Simulation summary

amorphous InGaZnO4 with a low mass density of 4.75 g cm⁻³, O atom (bonded to 4 Zn; 3.78 Å from the defect) at interstitial H (charge +1; as a hydroxyl; nearest metals In at 2.6 Å, In at 2.7 Å, Zn at 3.0 Å, Zn at 3.6 Å and Zn at 3.8 Å) by LAK on r2SCAN geometries (remark: such values missed their lab check; a learned potential made the glass) -> quadrupole coupling C_Q of ¹⁷O 1.71 MHz